{"compound": "NiInGaF₆", "space_group": "No. 149", "method": "r2SCAN+U", "μ0M [T]": 0.16}
{"compound": "CsPt₄O₈", "space_group": "No. 166", "method": "r2SCAN meta-GGA", "μ0M [T]": 0.048, "DOS spin polarization at EF [%]": 100}
{"compound": "Sr2LaTi2O7", "space_group": "Cm", "method": "r2SCAN+U", "μ0M [T]": 0.074, "DOS spin polarization at EF [%]": 84}
{"compound": "ScZr₂Au", "space_group": "No. 99", "method": "r2SCAN meta-GGA", "μ0M [T]": 0.11, "DOS spin polarization at EF [%]": 5}